At the r2SCAN level, Ga8As7N (F-43m) shows a mean linear thermal expansivity at 1000 K of 8.1 ppm/K and a mean linear thermal expansivity at 1300 K of 8.2 ppm/K.
According to r2SCAN, Sr4PtO6 (R-3c) has a mean linear thermal expansivity at 1000 K of 13.4 ppm/K and a mean linear thermal expansivity at 1300 K of 13.5 ppm/K.
According to r2SCAN, TiGeSi (C2/c) has a mean linear thermal expansivity at 100 K of 5.7 ppm/K, a mean linear thermal expansivity at 200 K of 9.9 ppm/K, a mean linear thermal expansivity at 300 K of 11.2 ppm/K, a mean linear thermal expansivity at 400 K of 11.7 ppm/K, a mean linear thermal expansivity at 500 K of 12.0 ppm/K and a mean linear thermal expansivity at 700 K of 12.2 ppm/K.
At the r2SCAN level, beta-Ti3Au (Pm-3n) shows a mean linear thermal expansivity at 1000 K of 11.1 ppm/K and a mean linear thermal expansivity at 1300 K of 11.3 ppm/K.
According to r2SCAN+U, Ba3MnNb2O9 (P-3m1) has a mean linear thermal expansivity at 1000 K of 11.2 ppm/K and a mean linear thermal expansivity at 1300 K of 11.3 ppm/K.
At the r2SCAN level, CuAu-I-type MnPd shows a mean linear thermal expansivity at 1000 K of 13.4 ppm/K.
According to r2SCAN, marcasite-type RuAs2 has a mean linear thermal expansivity at 100 K of 3.4 ppm/K, a mean linear thermal expansivity at 200 K of 5.9 ppm/K, a mean linear thermal expansivity at 300 K of 6.6 ppm/K, a mean linear thermal expansivity at 400 K of 6.9 ppm/K, a mean linear thermal expansivity at 500 K of 7.0 ppm/K and a mean linear thermal expansivity at 700 K of 7.1 ppm/K.
At the r2SCAN level, Ta3B4 (Immm) shows a mean linear thermal expansivity at 100 K of 2.2 ppm/K, a mean linear thermal expansivity at 200 K of 4.0 ppm/K, a mean linear thermal expansivity at 300 K of 5.2 ppm/K, a mean linear thermal expansivity at 400 K of 6.0 ppm/K, a mean linear thermal expansivity at 500 K of 6.4 ppm/K and a mean linear thermal expansivity at 700 K of 6.8 ppm/K.
At the r2SCAN level, Mg2Si (Fm-3m) shows a mean linear thermal expansivity at 100 K of 6.6 ppm/K, a mean linear thermal expansivity at 200 K of 12.0 ppm/K, a mean linear thermal expansivity at 300 K of 13.8 ppm/K, a mean linear thermal expansivity at 400 K of 14.4 ppm/K, a mean linear thermal expansivity at 500 K of 14.8 ppm/K and a mean linear thermal expansivity at 700 K of 15.1 ppm/K. Measurements on it find a linear thermal expansion coefficient of 14.8 10⁻⁶/K (CaF2 type).
According to r2SCAN+U, trirutile Ta2VO6 has a mean linear thermal expansivity at 1300 K of 5.6 ppm/K.
According to r2SCAN, Zr4N (Cmce) has a mean linear thermal expansivity at 1000 K of 5.6 ppm/K and a mean linear thermal expansivity at 1300 K of 5.6 ppm/K.
At the r2SCAN level, corundum-type Mg4Ta2O9 (P-3c1) shows a mean linear thermal expansivity at 1000 K of 10.6 ppm/K and a mean linear thermal expansivity at 1300 K of 10.7 ppm/K.
At the r2SCAN level, Sc3SnB (Pm-3m) shows a mean linear thermal expansivity at 100 K of 5.4 ppm/K, a mean linear thermal expansivity at 200 K of 8.0 ppm/K, a mean linear thermal expansivity at 300 K of 9.0 ppm/K, a mean linear thermal expansivity at 400 K of 9.5 ppm/K, a mean linear thermal expansivity at 500 K of 9.8 ppm/K and a mean linear thermal expansivity at 700 K of 10.0 ppm/K.
According to r2SCAN, C40 TaGe2 has a mean linear thermal expansivity at 100 K of 6.5 ppm/K, a mean linear thermal expansivity at 200 K of 8.9 ppm/K, a mean linear thermal expansivity at 300 K of 9.5 ppm/K, a mean linear thermal expansivity at 400 K of 9.8 ppm/K, a mean linear thermal expansivity at 500 K of 9.9 ppm/K and a mean linear thermal expansivity at 700 K of 10.0 ppm/K.
At the r2SCAN+rVV10 level, InGa3Sb4 (P-43m) shows a mean linear thermal expansivity at 100 K of 3.6 ppm/K, a mean linear thermal expansivity at 200 K of 5.9 ppm/K, a mean linear thermal expansivity at 300 K of 6.5 ppm/K, a mean linear thermal expansivity at 400 K of 6.7 ppm/K, a mean linear thermal expansivity at 500 K of 6.8 ppm/K and a mean linear thermal expansivity at 700 K of 6.9 ppm/K.
According to r2SCAN, B33 HfPt (Cmcm) has a mean linear thermal expansivity at 100 K of 6.3 ppm/K, a mean linear thermal expansivity at 200 K of 7.6 ppm/K, a mean linear thermal expansivity at 300 K of 7.9 ppm/K, a mean linear thermal expansivity at 400 K of 8.0 ppm/K, a mean linear thermal expansivity at 500 K of 8.1 ppm/K and a mean linear thermal expansivity at 700 K of 8.2 ppm/K.